Formula; Space group; System; Method; Electronic density of states near the Fermi level (within about 0.4 eV) [states/eV per atom]
ordered Sn0.5Ge1.5C3; R3m; -; HSE06; 0.132
Al5CuNi3Ir; P4mm; -; HSE06; 0.244
GaTi4Ge7; C2; Va_{Ti} (q = 0) (next to 10 Ge), calculated in a cell of 48 atoms; r²SCAN+SOC; 0.327
SnCu2Au2; P4/mbm; Al_{Sn}, 1 in every 6 substituted; optB88-vdW; 0.279